r²SCAN+SOC run on hexagonal Pd2AsTe [P-6m2] (remark: doubtful) finished: average Fermi velocity = 5.801 10⁵ m/s